DFT results

Calculations on InScN2 (#164) (P-3m1 atomic arrangement with 25% mixed pairs) with hybrid DFT (HSE06) yield a formation energy of -0.92 eV per atom.

Calculations on CrGaSe3 (#11) (FM state) with r²SCAN+rVV10 yield a lattice constant a of 6.292 Å, a lattice constant b of 3.728 Å, a lattice constant c of 10.08 Å, a density of 5.074 g/cm³, a mean distance to the nearest neighbour of 2.422 Å and a β of the conventional cell of 96.99 °.

With DFT (r2SCAN), we obtain for CuSb (#11) (at a pressure of 2 GPa) a lattice constant a of 3.823 Å, a lattice constant b of 3.925 Å, a lattice constant c of 5.232 Å, a density of 8.412 g/cm³, a mean distance to the nearest neighbour of 2.620 Å and a shortest distance from Sb to its first shell of neighbours of 2.711 Å.

With DFT-LDA, we obtain for Mg3HgAu2 (P4/mmm) (on the lattice of Mg3IrAu2) a density of states within about 0.2 eV of the Fermi level of 0.256 states/eV per atom.